COOH(ads) → CO(ads) + OH(ads) on Ru(0001)
functional: r2SCAN+rVV10//rev-vdW-DF2
remark: not checked against measurements
reaction energy (each species adsorbed separately): -0.89 eV

bare Mo(110), reaction [C5H7O2]* + MoO2Br2 → Br* + [C5H7O2]MoO2Br* at a full inhibitor layer of acetylacetone (enol) (bound by Hacac → C5H7O2* + ½ H2; 3.3 per nm²), 1.54 nm² cell
functional: r2SCAN+rVV10
remark: not checked against measurements
reaction energy (from the separated reactants to the adsorbed products): -0.27 eV

amorphous SiO2 with 4.1 Si-CH3 per nm², etch step (*O)3Si(CH3) + H2O(g) → (*O)2Si(CH3)(OH) + *OH (H2O breaking the Si-O back bond), at the Si that starts bonded to O at 1.61, O at 1.64, O at 1.66 and C at 1.84 Å, whose 1.66 Å bond breaks, 1.45 nm² cell
functional: r2SCAN+rVV10
remark: not checked against measurements; may include the release of crowding strain; one patch of a glass that a learned potential made; one site of one small amorphous model
reaction energy (from the separated reactants to the product): -1.11 eV

dissociation of adsorbed CH₃I into adsorbed CH₃ and I on the Ni/Si-terminated NiSi(111) surface
functional: r2SCAN+rVV10//rev-vdW-DF2
remark: not checked against measurements
reaction energy (each species adsorbed separately): -2.43 eV

clean W(110), reaction Ru(tmm)(CO)3 → Ru(tmm)(CO)2* + CO* (Ru(tmm)(CO)3 = tricarbonyl(trimethylenemethane)ruthenium) at a full inhibitor layer of (dimethylamino)trimethylsilane (bound by SiMe3(NMe2) → SiC5H14N* + ½ H2; 2.0 per nm²), supercell area of 1.48 nm²
functional: r2SCAN+rVV10
remark: not checked against measurements; the inhibitors move aside, over an unknown barrier
reaction energy (from the separated reactants to the adsorbed products): -3.66 eV

CCHCHO(ads) → CCHCO(ads) + H(ads) on the Ir(111) surface
functional: optB88-vdW//rev-vdW-DF2
remark: not checked against measurements
reaction energy (each species adsorbed separately): -0.04 eV

reaction Al(CH3CH(CH2)CH3)3* → Al(CH3CH(CH2)CH3)2* + CH3CH(CH2)CH3* on Al-terminated γ-TiAl(110)
functional: r2SCAN+rVV10//rev-vdW-DF2
remark: this method puts whole depositions too far uphill; the slab's lower magnetic state isn't used
reaction energy (each species adsorbed separately): -0.27 eV

SiHI₃(ads) → SiI₃(ads) + H(ads) on the Cu(111) surface
functional: RPBE//rev-vdW-DF2
remark: not checked against measurements
reaction energy (each species adsorbed separately): -0.99 eV

reaction H2* → 2 H* on Al-terminated RuAl(100) precovered with 1.9 tmm per nm², 1.07 nm² cell, tmm: trimethylenemethane
functional: optB88-vdW//rev-vdW-DF2
remark: not checked against measurements
reaction energy (each species adsorbed separately): -0.39 eV

otherwise H-covered Si(001)-2×1, strained by −3.0% in its plane, reaction Cl* + H* → HCl(g) (recombinative desorption) with one atom from each of two neighbouring top atoms that aren't dimerised (SiH-Cl and SiH-H), 2.22 nm² cell
functional: ωB97M-V//r2SCAN+rVV10 with a CCSD(T) cluster correction
remark: not checked against measurements
reaction energy (to the separated products): 0.85 eV
reaction energy (to the adsorbed products, before desorption): 0.71 eV
desorption energy of the gaseous product: 0.14 eV

H-terminated Si(001)-(2×1), reaction Cl(g) + H* → HCl(g) (abstraction by a radical) at a surface Si atom, surface supercell of 2.36 nm²
functional: rev-vdW-DF2//r2SCAN+rVV10
remark: not checked against measurements; the path is probably at a poor site
reaction energy (from the separated reactants to the separated products): -1.13 eV
reaction energy (from the separated reactants to the adsorbed products, before desorption): -1.36 eV
desorption energy of the gaseous product: 0.24 eV

dissociation of adsorbed CHCHNH into adsorbed CHCHN and H on the Al/Ni-terminated NiAl(110) surface
functional: optB88-vdW//rev-vdW-DF2
remark: not checked against measurements
reaction energy (each species adsorbed separately): 0.29 eV

amorphous Al2O3 with 7.2 OH per nm², reaction MoCl5 → MoCl4* + Cl* at a full inhibitor layer of hexanethiol (bound by HexSH + OH* → C6H13S* + H2O; 4.5 per nm²), 1.11 nm² cell
functional: rev-vdW-DF2//r2SCAN+rVV10
remark: not checked against measurements; a surface atom is drawn up, over an unknown barrier; one patch of a glass that a learned potential made; the slab has a lower form
reaction energy (from the separated reactants to the adsorbed products): 1.10 eV

CH₃N(CH₃)CH₂CHN(CH₃)CH₃(ads) → CH₃N(CH₃)CH₂CN(CH₃)CH₃(ads) + H(ads) on the Ni(111) surface
functional: rev-vdW-DF2
remark: not checked against measurements
reaction energy (each species adsorbed separately): -0.22 eV

the reaction H2* → 2 H* on Pt(111)
functional: RPBE//rev-vdW-DF2
remark: not checked against measurements
reaction energy (each species adsorbed separately): -0.65 eV

reaction TiF4* + SiH3* → TiF3* + SiH3F* on Si-terminated C49-TiSi2(021) (axes a < c < b)
functional: RPBE//rev-vdW-DF2
remark: this method puts whole depositions too far uphill; the surface itself rearranges
reaction energy (each species adsorbed separately): 0.52 eV